Task: estimate the r²SCAN + SOC result for Cd3O2 (No. 9).
Answer: valence-band spin-splitting energy 3 meV and spin-orbit-induced spin splitting in the conduction band 13 meV

Q: What does DFT-r2SCAN give for La2InGe (Amm2)?
A: The stiffness coefficient c44 is 28.7 GPa, the stiffness coefficient c55 is 26.8 GPa and the stiffness coefficient c66 is 59.9 GPa.